Computed values

Task: estimate the r²SCAN+rVV10 result for the (110) face of Sn3PbTe4 [Pm-3m].
Answer: surface energy 0.40 J/m2

Task: estimate the HSE06 hybrid DFT result for Cu3OF4 [C2/c].
Answer: calculated band gap 3.69 eV

Task: estimate the r2SCAN meta-GGA result for Ge2O3F2 [C2/c].
Answer: Fröhlich coupling α of the electrons 1.76, binding of the electrons' large polaron 126.8 meV, mass of the electrons' large polaron 0.469 mₑ, Fröhlich coupling α of the holes 7.19, mean energy of the longitudinal polar phonons 71 meV and electronic permittivity behind the polarons 3.43

Q: What does DFT (PBEsol) give for Ti4Si2N7 [P-3m1]?
A: The bulk modulus is 116 GPa.

Task: estimate the AMSET without the carriers' screening of phonons (r²SCAN's bands fitted to HSE06's, with spin-orbit coupling) result for AlIrFeTi [F-43m] (temperature: 300, bands: hse06, carriers: electrons, doping: 19).
Answer: Seebeck coefficient with 10¹⁹ electrons per cm³ at 300 K by AMSET -372 μV/K, peak power factor with electrons at 300 K by AMSET 111.3 μW/(cm K²), peak power factor with electrons at 300 K by AMSET along the best axis 111.3 μW/(cm K²), ratio of the best axis's peak power factor with electrons at 300 K by AMSET to the worst axis's at that doping 1.0 and peak figure of merit with electrons at 300 K for an assumed lattice 0.93

Task: estimate the r²SCAN+rVV10 result for ordered GaSe0.75S0.25 [P6_3/mmc].
Answer: volume 23.9 Å³/atom

Task: estimate the r²SCAN+U result for the (0001) face of TiPt2O6 [P-31m].
Answer: surface energy 1.00 J/m2

Task: estimate the r2SCAN meta-GGA result for the (010) face of lead zirconium oxide [Imma].
Answer: surface energy 0.75 J/m2

Task: estimate the r2SCAN meta-GGA result for NdCrB2O6 [R-3].
Answer: energy of formation -2.89 eV/atom

Task: estimate the r2SCAN meta-GGA result for Nb3N4 [Pm-3m].
Answer: bulk modulus 312 GPa

Task: estimate the HSE06 hybrid DFT result for Cu3Bi2AgO7 [P2/m] (remark: the magnetic order is undecided).
Answer: largest atomic moment 0.69 μB, magnetisation 0.04 T and lead of parallel spins over the best other order 0.0 meV per magnetic atom

Task: estimate the HSE06 hybrid DFT result for Zn3Ni4Sc4Li3Sb7 [Imm2].
Answer: energy of formation -0.76 eV/atom